Computed values

| Compound | Case | Functional | Remark | Binding energy to the surface (negative if bound) [eV] |
|---|---|---|---|---|
| HfF4 adsorbed on amorphous SiO2 (F: 4.1 nm⁻²) | 0.69 intact molecules per nm² | HSE06-D3//r2SCAN+rVV10 | not checked against measurements; one small patch, and a learned potential made the glass; the surface is metastable, as it has a lower form | -0.53 |
| SiH2Cl2/Si(100)-(2×1)-Cl (one Cl bonded to each dimer atom) | 0.85 intact molecules per nm² | HSE06-D3//r2SCAN+rVV10 | not checked against measurements | -0.31 |
| SiBr4 adsorbed on fluorinated α-Al2O3(0001), with 15.3 bridging F per nm² | coverage 0.73 per nm², intact | RPBE-D3//r2SCAN+rVV10 | not checked against measurements | -0.40 |
| MeOH adsorbed on hydroxylated monoclinic HfO2(-111), with 2.3 terminal OH, 2.3 bridging OH and 2.3 H2O per nm² | 0.76 intact molecules per nm² | RPBE-D3//r2SCAN+rVV10 | not checked against measurements | -0.90 |
| (3-aminopropyl)triethoxysilane adsorbed on β-Si3N4(0001) with 6.0 F and 6.0 NH per nm² | 0.67 intact molecules per nm² | RPBE-D3//r2SCAN+rVV10 | not checked against measurements | -0.87 |
| NH2 on Mo(110) bearing a (2×1) half layer of O at threefold sites | 0.89 intact molecules per nm² | RPA@PBEsol//r2SCAN+rVV10 | not checked against measurements | -3.32 |